Computed values

With GGA-PBE, we obtain for rhombohedral Hf3NbN4 [R-3m] a density of states within about 0.2 eV of the Fermi level of 0.342 states/eV per atom.